First-principles data

lanthanum aluminum germanide [I4_1md, tetragonal] by r²SCAN → Fermi-level density of states 0.12 per eV per atom